DFT results

Task: estimate the MACE-MPA-0 (machine-learned potential) result for alpha-rhombohedral B (+1.5% uniaxial deformation along [11-20]).
Answer: energy relative to the unstrained cell 1.219 meV/atom and uniaxial stress, positive in tension 3.574 GPa

Q: What does SCAN+rVV10 give for rhombohedral Sc2InGaN4 (R3m, rhombohedral) (+2.4% uniaxial deformation along [0001])?
A: The energy relative to the unstrained cell is 7.464 meV/atom and the uniaxial stress, positive in tension is 9.502 GPa.

Task: estimate the DFT-r2SCAN result for foordite (SnNb2O6) (-3.6% uniaxial deformation along [100]).
Answer: energy relative to the unstrained cell 7.768 meV/atom and uniaxial stress, positive in tension -5.276 GPa

Task: estimate the LAK result for trigonal YScAlN3 (P3m1, trigonal) (+1.6% uniaxial deformation along [1-100]).
Answer: energy relative to the unstrained cell 2.280 meV/atom and uniaxial stress, positive in tension 3.781 GPa

Q: What does DFT-r2SCAN give for tetragonal ScAl5N6 (P-4m2, tetragonal) ((110)-plane biaxial strain: +1.6%)?
A: The energy relative to the unstrained cell is 4.199 meV/atom and the mean in-plane stress, positive in tension is 3.840 GPa.

Q: What does DFT-PBEsol give for BeZnS2 (P-4m2) (+3% uniaxial strain along [001], other dimensions held)?
A: The energy relative to the unstrained cell is 5.445 meV/atom and the uniaxial stress, positive in tension is 3.880 GPa.

Task: estimate the optPBE-vdW result for hexagonal CuCNS (P63mc, hexagonal) ((10-10)-plane biaxial strain: -1%).
Answer: energy relative to the unstrained cell 1.375 meV/atom and mean in-plane stress, positive in tension -1.156 GPa

Task: estimate the PET-OMat-S (machine-learned potential) result for AlSb (F-43m) (+2.4% biaxial strain in the (110) plane).
Answer: energy relative to the unstrained cell 11.05 meV/atom and mean in-plane stress, positive in tension 2.343 GPa

Q: What does DFT-r2SCAN give for monoclinic CaMgPO4F (C2/c, monoclinic) (shear strain of +1.12% between the [100] and [010] directions)?
A: The energy relative to the unstrained cell is 0.175 meV/atom and the shear stress is 0.450 GPa.

Task: estimate the optB86b-vdW result for SbS2 (C2/m) (+1% biaxial strain in the (001) plane, other dimensions held).
Answer: energy relative to the unstrained cell 1.278 meV/atom and mean in-plane stress, positive in tension 0.924 GPa

Q: What does DFT-r2SCAN give for monoclinic NaAlSe2 (C2/c, monoclinic) ((001) biaxial strain, ε_∥ = +1.6%, ε_⊥ = 0)?
A: The energy relative to the unstrained cell is 1.515 meV/atom and the mean in-plane stress, positive in tension is 0.571 GPa.

Task: estimate the DFT-PBEsol result for zinc-blende CdS ((111)-plane biaxial strain: +2%).
Answer: energy relative to the unstrained cell 5.594 meV/atom and mean in-plane stress, positive in tension 1.971 GPa